crystal	symmetry	method	Δn	n	expt.
sillenite TiBi12O20	-	r2SCANh, of the electrons alone, at long wavelengths	0.000	2.323	refractive index 2.65 (sillenite, single crystal, at 514 nm, 298 K)
GeO2	I-43m	r2SCAN, of the electrons alone, at long wavelengths	0.000	1.501	GeO2 (hexagonal, P3121): size of the birefringence 0.04; GeO2 (quartz, P3121): refractive index 1.735
TaLaON2	Fmmm	r2SCANh, of the electrons alone, at long wavelengths	0.564	3.009	-
ZnAg2SiSe4	I-4	r2SCANh, of the electrons alone, at long wavelengths	0.057	2.552	-
sodium tin oxide (Na4SnO3)	Cc	HSEsol, of the electrons alone, at long wavelengths	0.049	1.828	-
KNa2GaO3	Pnma	r2SCANh, of the electrons alone, at long wavelengths	0.018	1.645	-
zinc manganese sulfide (Zn3MnS4)	P3m1	HSE06, on the structure from r2SCAN, of the electrons alone, at long wavelengths	0.012	2.262	-
NiCu2SiO5	C2/m	HSE06, on the structure from r2SCAN+U, of the electrons alone, at long wavelengths	0.083	1.905	-
KC2O2N5	P-1	r2SCAN, of the electrons alone, at long wavelengths	0.267	1.636	-
nickel vanadium oxide (Ni2V2O7)	P21/c	HSE06, on the structure from r2SCAN+U, of the electrons alone, at long wavelengths	0.124	2.110	-
magnesium zinc oxide (MgZn7O8)	Cm	r2SCAN, of the electrons alone, at long wavelengths	0.015	2.014	-
sodium aluminum oxide (Na5AlO4)	Pbca	r2SCAN0, of the electrons alone, at long wavelengths	0.016	1.544	-